Computed values

Crystal & Space group & Case & Theory & Remark & Result & experiment \\
\hline
2H delafossite CuO$_{2}$Y & - & +0.5% (0001) biaxial strain & GW (G0W0 from r2SCAN) & - & calculated smallest direct gap 3.732 eV & - \\
Al$_{3}$AsGaSb$_{3}$ & Pmm2 & - & r2SCANh & - & calculated band gap 1.33 eV & - \\
Cd$_{3}$P$_{3}$S$_{2}$Sc$_{3}$Se & Cm & - & PET-OMat-S (machine-learned potential) & without LO-TO splitting & highest zone-center phonon frequency 322 cm-1 & - \\
Al$_{3}$GaNP$_{3}$ & Amm2 & - & MACE-MPA-0 (machine-learned potential) & - & elastic Debye temperature 468.5 K & - \\
CsF2 & I4/mmm & - & r2SCAN+SOC & - & density of states within about 0.2 eV of the Fermi level 0.572 states/eV per atom; mean Fermi velocity 4.079 10⁵ m/s & - \\
AlBiO$_{3}$ & C2/m & +1% (001) biaxial strain & r2SCAN & - & energy relative to the unstrained cell 1.276 meV/atom; mean in-plane stress, positive in tension 1.687 GPa & - \\
CN$_{4}$Ti$_{2}$V$_{3}$ & P$\bar{6}$m2 & - & PBEsol & - & net magnetic moment 0.09 μB/atom & - \\
Cu3AgCl4 & I-42m & +1.6% biaxial strain in the (001) plane, other dimensions held & r2SCAN & without LO-TO splitting & highest zone-center phonon frequency 230 cm-1 & - \\
La$_{4}$O$_{4}$STe & Cmmm & +1.6% (100) biaxial strain & r2SCAN+D4 & - & static dielectric constant 45.7 & - \\
NiPtSi$_{4}$ & R$\bar{3}$m & - & PET-OMat-S (machine-learned potential) & - & lowest optical phonon at the zone centre (negative if imaginary) 54.64 cm⁻¹ & - \\
kesterite-type Cu$_{2}$GeTe$_{4}$Zn & - & -0.5% (110) biaxial strain & PBEsol & - & lowest optical phonon at the zone centre (negative if imaginary) 52.25 cm⁻¹ & - \\
Ag$_{2}$BrH$_{6}$IN$_{2}$ & Pm & - & PBEsol & - & volume 14.8 Å³/atom & - \\
stannite Cu$_{2}$GeHgS$_{4}$ & I$\bar{4}$2m & - & PBEsol & doubtful: the gap is so narrow that the bands may be crossed or inverted & calculated smallest direct gap 0.034 eV & Cu2GeHgS4 (high-temperature orthorhombic, Pmn21): band gap 1.6 eV \\
Ge$_{2}$Pt$_{6}$S & P$\bar{6}$2m & - & MS2 & doubtful: it includes the strain energy of another functional's geometry & formation energy -0.10 eV/atom & - \\
Ba$_{2}$Mg$_{6}$N$_{6}$Sr & P$\bar{3}$1m & - & TPSS & doubtful: it includes the strain energy of another functional's geometry & energy of mixing from SrMg2N2 and BaMg2N2 in the P-3m1 structure 9.391 meV/atom & - \\
BiCdGaTe & R3m & with the lattice vectors of CdAlBiTe & r2SCAN & - & mean distance to the nearest neighbour 2.742 Å; mean distance from the Ga site to its 4 nearest neighbours 2.743 Å & - \\